Ba₁₆Sc₇TiMo₈O₄₈ [Fmm2] was studied in r2SCAN+U, where its net magnetic moment μ equals 0.11 μ_B/atom. Within r²SCAN, Pt5Si2 [P4/mmm] is found to have a net magnetic moment μ of 0.00 μ_B/atom. Within r²SCAN, Li₂In₃SbO₈ [R-3m] is found to have a net magnetic moment μ of 0.00 μ_B/atom. Hf₃GeC₂ [P6₃/mmc] was studied in r²SCAN, where its net magnetic moment μ equals 0.00 μ_B/atom.